Formula & Space group & Case & Theory & Remark & Result \\
\hline
gas-phase reaction Ir(MeCp)(cod) → Ir(cod) + MeCp & - & cod: 1,5-cyclooctadiene & rev-vdW-DF2//PBE0-D3(BJ) & not checked against measurements & reaction enthalpy Δ_rH at T = 298 K 434.7 kJ/mol \\
methyl-terminated amorphous SiO2 with residual OH (2.8 Si-CH3 and 1.4 OH per nm²), a model of SiOCH & - & tricarbonyl(trimethylenemethane)ruthenium adsorbed on a full inhibitor layer of bis(dimethylamino)dimethylsilane (bound by SiMe2(NMe2)2 + H* → SiC4H12N* + C2H7N; 0.7 per nm²), simulation cell cross-section 1.45 nm² & transition-state theory on HSE06-D3(BJ)//r²SCAN+rVV10 & not checked against measurements; one patch of a glass that a learned potential made; the slab may have a lower form; with estimated vibrations & activation energy of non-dissociative desorption at 250 °C (Arrhenius) 0.56 eV; base-10 logarithm of the rate constant for desorption of the intact molecule in s⁻¹ at 150 °C 10.9; base-10 logarithm of the rate constant for desorption of the intact molecule in s⁻¹ at 250 °C 12.2; base-10 logarithm of the rate constant for desorption of the intact molecule in s⁻¹ at 350 °C 13.0 \\
gas-phase reaction SiH3N(C(CH3)(NCH(CH3)2))(CH(CH3)2) → SiHN(C(CH3)(NCH(CH3)2))(CH(CH3)2) + H2 & - & - & PBE0-D3(BJ) & - & ν_imag of the transition state (magnitude) 1226 cm^-1; shortest Si-H distance in the transition state (breaking bond) 1.521 Å; longest Si-H distance in the transition state (breaking bond) 1.788 Å; length of the forming H-H bond at the TS 1.191 Å \\
wurtzite GaN with Mg on 6.25% of the cation sites and W on 2.08% of the cation sites & - & stress-free, one quasi-random Ga44Mg3WN48 cell & r²SCAN+rVV10 & not checked against measurements & longitudinal wave velocity along the c axis at constant electric displacement 7.84 km/s \\
tetragonal (P42/nmc) HfO2 with Sc on 6.25% of the cation sites and Nb on 6.25% of the cation sites & - & stress-free, one quasi-random Hf28Sc2Nb2O64 cell & PBEsol & the same calculation in r2SCAN+rVV10 missed its lab check; the tetragonal cell is distorted, and is tetragonal only on average; the cell is held, and may deform if free; linear only in small fields; functionals disagree widely & one third of the trace of the static dielectric tensor at fixed strain 48.6; smallest principal component of the clamped static dielectric tensor 19.4; middle principal static relative permittivity at fixed strain 55.5; largest principal static dielectric constant at fixed strain 70.8 \\
gaseous Ni(CH2CHCH2)2 & - & p = 10 Pa, p(N2) = 100 Pa & unimolecular rate theory on ωB97M(2)//PBE0-D3(BJ) & the same calculation in ωB97M-V missed its lab check on main-group rates; the fastest channel needs a change of spin, so may be far slower; far from the other functionals & log10 of the upper limit to the total single-step unimolecular decomposition rate in s⁻¹ at 100 °C -38.0; log10 of the upper limit to the total single-step unimolecular decomposition rate in s⁻¹ at 200 °C -25.7; log10 of the upper limit to the total single-step unimolecular decomposition rate in s⁻¹ at 300 °C -17.7; log10 of the upper limit to the total single-step unimolecular decomposition rate in s⁻¹ at 400 °C -12.1; temperature where the upper bound to the summed rate of one-step unimolecular decomposition pathways equals 0.01 s⁻¹ 710 °C \\
gas-phase dissociative ionization e⁻ + In(C5Me5) → In⁺ + C5Me5 + 2 e⁻ & - & - & r²SCAN-D4//ωB97X-D3(BJ) & not checked against measurements & thermochemical threshold E_th(0 K) 8.64 eV \\
gas-phase ion-pair formation e⁻ + IrCp(PF3) → IrCp⁺ + PF3⁻ + e⁻ & - & - & ωB97M-V//ωB97X-D3(BJ) & not checked against measurements; a ground state's spin is unsure & thermochemical threshold E_th(0 K) 9.51 eV \\
Ti_S point defect in suspended monolayer 2H-WS2 & - & - & HSE06 & such sites, shapes and spins missed their lab check & total spin magnetization for charge state -1 1 μ_B; nearest-neighbour Ti–W distance in charge state -1 2.67 Å; net Bader charge of Ti in the -1 charge state 1.13 e \\
Br-loss channel forming GeH3⁻ in DEA to gaseous GeH3Br & - & - & CCSD(T)//ωB97X-D3(BJ) & not checked against measurements & thermochemical threshold E_th(0 K) 1.86 eV \\
hafnium-doped R3m InGaZnO4 with a dopant concentration of 3.1×10²¹ cm⁻³ (25% of the zinc sites) & - & crystal with separate Ga and Zn layers, neutral dopants in a periodic supercell, undoped r2SCAN lattice parameters, without SOC & LAK on r²SCAN geometries & not checked against measurements & computed E_g (undoped host) 1.981 eV \\
CsCl-type LaAg & - & DFT-r2SCAN optimised crystal structure & HSE06 + Boltzmann transport with a constant relaxation time & the same calculation in r2SCAN missed its lab check on Hall coefficients for a constant mean free path; the lattice has imaginary phonons at 295 K in one or more functionals & weak-field ordinary Hall coefficient at 295 K 1.44 ×10⁻¹⁰ m³/C \\
Ru & P63/mmc & adsorbed atomic N on the (0001) surface, unreconstructed, with the B step (close-packed, with a triangular microfacet), on the vicinal (01-19) surface with terraces 10.5 Å wide on average, between A and B steps in turn, one N per 8.1 Å of step, with N at the step, in an hcp hollow, bonded to 2 Ru of the terrace and 1 Ru of the step's foot & PBEsol & - & height relative to the unrelaxed step edge -1.06 Å; signed horizontal distance from the ideal, unrelaxed step edge (downhill positive) 2.42 Å; shortest N-Ru interatomic distance 1.91 Å \\
SiH2(NEt2)2 adsorbed on fluorinated wurtzite ZnO(10-10), with 11.9 F per nm² & - & non-dissociative adsorption, θ = 0.50 nm⁻² & r²SCAN+rVV10 & the surface is metastable, as it has a lower form; a bond of the surface opens & substrate deformation energy E_def,sub 0.96 eV; molecular deformation energy on adsorption 0.39 eV; interaction energy between the deformed adsorbate and the deformed surface -3.04 eV; nonlocal correlation contribution to the adsorption energy (dispersion) -0.57 eV \\
gaseous WF2Cl2 & - & name: dichlorodifluorotungsten & r²SCAN-D4//ωB97X-D3(BJ) & - & electronic energy of the singlet state with respect to the triplet state 0.10 eV \\
amorphous Si3N4 with 4.3×10¹⁴ cm⁻² NH2 and 4.3×10¹⁴ cm⁻² NH & - & reaction N-H* + Ru(PhEt)(Et-chd) → N-Ru(PhEt)(Et-chd·H)* (Ru(PhEt)(Et-chd) = (1-ethyl-1,4-cyclohexadiene)(ethylbenzene)ruthenium), simulation cell cross-section 1.16 nm² & optB88-vdW//r²SCAN+rVV10 & r2SCAN+rVV10 missed its lab check on barriers; a lower path may exist; crowded by its periodic images; its edge-sharing tetrahedra may be unusually reactive; one patch of a glass that a learned potential made; the slab has a lower form & reaction barrier from the adsorbed state 1.61 eV \\